Calculated properties

According to r2SCAN+rVV10, CuAu-ordered CuAlS₂ has an energy of formation of -0.96 eV per atom.

At the DFT-r2SCAN level, tetragonal ZrIrAl₅ (space group P4/mmm) shows a volume of 17.0 Å³ per atom.